The (010) surface of In3Al2PSb4 (Cm) (8.8 Å film) was studied in hybrid DFT (HSE06), where its conduction band minimum below the vacuum level equals 3.70 eV. Within DFT (r2SCAN), the (10-11) surface of hcp Al (P63/mmc) (15.3 Å film) is found to have an E_vac − E_F of 4.25 eV. In experiments on Al (Fm-3m), the work function is 4.2 eV (approximate). Within r²SCAN+rVV10, an In3Ga2As2Sb3(100) slab (I-4m2, No. 119) (8.7 Å thick film) is found to have a conduction band minimum below the vacuum level of 4.13 eV. A neutral N vacancy in K2TiWN4 (I-4) (40-atom cell, from the pure elements) was studied in PET-OMat-S (machine-learned potential), where its E_form equals 2.35 eV. Within OFR2, an arsenic dopant on a germanium site (As_Ge) (site 2 of 2) in V12SnGe3 (Pmmm, No. 47) (on 1 of 6 sublattice sites) (remark: doubtful: it includes the strain energy of another functional's geometry) is found to have a substitutional energy of -0.52 eV. A copper dopant on an iron site (CuFe) (site 1 of 2) in Fe3Pd5 (P4/mmm, No. 123) (16.7% Cu-doped) was studied in DFT (PBEsol), where its density of states within about 0.4 eV of the Fermi energy equals 0.765 states/eV per atom, its spin polarisation near the Fermi level equals -45.59 %, its total magnetic moment per cell equals 18.13 μB and its largest atomic spin magnetic moment equals 3.265 μB. a BaCrS2(100) slab (P4/nmm, No. 129) (9.1 Å thick film) was studied in HISS, where its ionisation energy equals 3.86 eV. Within DFT (LDA), LaAl4 (I4/mmm, No. 139) is found to have a density of states within about 0.4 eV of the Fermi energy of 0.499 states/eV per atom. a WTaAs3(100) slab (C2/m, No. 12) (11.0 Å thick film) was studied in hybrid DFT (HSE06) (remark: doubtful: it includes the strain energy of another functional's geometry), where its surface energy γ equals 0.73 J/m2. Within MACE-MPA-0+D3(BJ) (machine-learned potential), the neutral cobalt vacancy (VCo) (7-fold site) in Nb4Co5Sb5 (I-4, No. 82) (28 atoms per supercell, pure elements as reference) is found to have an E_form of 1.52 eV. Within PBEsol+D3, the neutral oxygen interstitial (O_i) in Ga5P4Sb (I-4, No. 82) (30 atoms per supercell, pure elements as reference) (remark: doubtful: it includes the strain energy of another functional's geometry) is found to have an E_form of -1.51 eV. An arsenic dopant on a sulfur site (AsS) (site 1 of 4) in W3SnS4Se4 (Pm, No. 6) (on 1 of 8 sublattice sites) was studied in r²SCAN+D3(BJ), where its substitutional energy equals 1.93 eV. Within DFT (PBEsol), a neutral gold-on-calcium antisite defect (AuCa) (next to 2 Au and 14 Zn) in Ca3Au2Zn9 (C2/m, No. 12) (28 atoms per supercell, pure elements as reference) is found to have an E_form of 1.58 eV. a NiAlS2(110) slab (I-42d, No. 122) (5.5 Å thick film) was studied in mBEEF, where its conduction band minimum below the vacuum level equals 5.05 eV. Within DFT (r2SCAN), a neutral manganese-on-zirconium antisite defect (MnZr) in Sc3Zr3MnSb2 (P-62m, No. 189) (simulation box of 27 atoms) is found to have a mean outward relaxation of the nearest neighbours around the defect of -0.017 angstrom and a maximum host-atom displacement of 0.108 angstrom. The neutral strontium vacancy (VSr) in Na2SrO2 (P-3m1, No. 164) (simulation box of 45 atoms) was studied in DFT (PBEsol), where its total magnetic moment per cell equals 2 μB and its largest atomic spin magnetic moment equals 0.191 μB. Within TM, a PtSTe(010) slab (P2_1/m, No. 11) (13.6 Å thick film) is found to have an E_vac − E_F of 4.91 eV. a SrMgPt2Si2(11-20) slab (P-3m1, No. 164) (8.5 Å thick film) was studied in DFT (r2SCAN) (remark: doubtful), where its density of states within about 0.2 eV of the Fermi energy equals 0.219 states/eV per atom. Sr2MnCu3As4 (P-4m2) was studied in hybrid DFT (HSE06) (remark: not the ground state), where its density of states within about 0.4 eV of the Fermi energy equals 0.133 states/eV per atom, its spin polarisation near the Fermi level equals 21.86 % and its largest atomic spin magnetic moment equals 4.448 μB. Within rev-vdW-DF2, a WTiSi2(100) slab (Pmn2_1, No. 31) (7.9 Å thick film) (remark: doubtful: it includes the strain energy of another functional's geometry) is found to have a surface energy γ of 2.16 J/m2. Within DFT (r2SCAN), a hafnium dopant on a tellurium site (HfTe) (6-fold site) in Te4O9 (R-3, No. 148) (on 1 of 16 sublattice sites) (remark: doubtful: it includes the strain energy of another functional's geometry) is found to have a substitutional energy of -4.78 eV. The neutral hydrogen interstitial (H_i) in In5P2AsSb2 (Cm, No. 8) (30 atoms per supercell, pure elements as reference) was studied in GAM, where its E_form equals 0.88 eV. A platinum dopant on an aluminum site (PtAl) (site 1 of 3) in MoAl5 (P6_322, No. 182) (on 1 of 30 sublattice sites) was studied in HSEsol, where its density of states within about 0.4 eV of the Fermi energy equals 0.230 states/eV per atom. Within r²SCAN+SOC, the (001) surface of Ti2Ge (P4/nmm) (14.2 Å film) is found to have an E_vac − E_F of 3.66 eV.